We ran DFT (PBEsol) on a fluorine substitutional on oxygen (F_O) (site 1 of 3) in monoclinic La2Si2O7 in C2/m (substituted fraction x = 1/21) and found that its calculated widest gap near the Fermi level is 4.248 eV and its calculated gap between filled and empty levels is 0.000 eV.